Compound & Symmetry & Method & Remark & Conduction-band effective mass [m_e] \\
\hline
CaLaAgSe3 & P21/m & TASK & - & 0.54 \\
orthorhombic cesium potassium gold antimonide (CsKAuSb) & Ama2, orthorhombic & LDA & - & 0.37 \\
monoclinic potassium thorium tin sulfide (K$_2$ThSnS$_4$) & P2/m, monoclinic & PBEsol & - & 0.87 \\
Cd3Mg3S2Se4 & P3m1 & r2SCAN & - & 0.19 \\
trigonal BaCoAsO$_6$ & P312, trigonal & r2SCAN+rVV10 & - & 2.17 \\
orthorhombic scandium gallium nitride (ScGa$_2$N$_3$) & Imm2, orthorhombic & vdW-DF-C09 & - & 0.30 \\
tetragonal AgAl$_2$AsSe$_2$ & I-4m2, tetragonal & BEEF-vdW & - & 0.13 \\
orthorhombic Mg$_3$HgS$_2$Se$_2$ & Pmm2, orthorhombic & BLYP & - & 0.20 \\
monoclinic Sb$_4$TeSe$_5$ & Cm, monoclinic & r2SCAN+rVV10 & doubtful: the gap is so narrow that the bands may be inverted & 0.42 \\
tetragonal SnSbO$_2$I & I4mm, tetragonal & revTPSS & - & 0.26 \\
monoclinic lead niobium oxide (PbNb$_2$O$_6$) & C2/m, monoclinic & vdW-DF2 & - & 1.15 \\
monoclinic Y$_2$SiC$_2$N$_6$ & C2/m, monoclinic & SG4 & doubtful & 1.15 \\
FrYSe2 & R-3m & PBEsol & - & 0.44 \\
Rb2MgCdAs2 & P-4m2 & PBEsol & - & 0.08 \\
orthorhombic beryllium mercury cadmium selenide (BeHgCdSe$_3$) & Imm2, orthorhombic & r2SCAN & - & 0.10 \\
CsRbLi4BiSb & Pmm2 & r2SCAN & - & 0.21 \\
LaBiSc2O6 & R3 & LDA & - & 0.65 \\
trigonal VBrCl & P3m1, trigonal & LDA & not the ground state & 1.00 \\
rhombohedral Pb$_2$Cd$_2$S$_3$Se & R-3m, rhombohedral & LDA & - & 0.19 \\
trigonal scandium indium tungsten oxide (ScInWO$_6$) & P-31c, trigonal & PBEsol & - & 1.03 \\
rhombohedral InGa$_4$P$_2$As$_3$ & R3m, rhombohedral & HSE06 & - & 0.08 \\
cubic rubidium gallium hydride (Rb$_3$GaH$_6$) & Fm-3m, cubic & PBEsol & - & 0.33 \\
orthorhombic NaLi$_5$Br$_2$I$_4$ & Cmmm, orthorhombic & r2SCAN+D3(BJ) & - & 0.33 \\
rhombohedral lithium hafnium iodide (Li$_2$HfI$_6$) & R-3, rhombohedral & PBEsol & - & 1.45 \\